Computed values

Si_2Ge≡Ge• dangling bond with added Cl, near the SiO₂/relaxed Si₀.₇₅Ge₀.₂₅(001) interface, 0.9 Å into the Si0.75Ge0.25 from interface 1 / HISS (remark: one site in one model; shallow levels aren't counted; a lower structure may be missing) / stable charge across the gap of Si0.75Ge0.25 0.00 e
V_O near the interface of HfO₂/SiO₂ on Si₀.₇₅Ge₀.₂₅(001) pseudomorphically strained to Si, 2.5 Å into the amorphous SiO2 from interface 1, the upper (001) face of Si0.75Ge0.25 against SiO2, at a site bonded to 2 Si / TASK (remark: one site in one model; shallow levels aren't counted) / stable charge across the gap of Si0.75Ge0.25 0.00 e
In on Si's site with added H near the interface of pseudomorphic Si0.75Ge0.25 on Si(001), 3.4 Å into the Si0.75Ge0.25 from interface 1 / TASK (remark: one site in one model; shallow levels aren't counted) / stable charge across the gap of Si0.75Ge0.25 0.00 e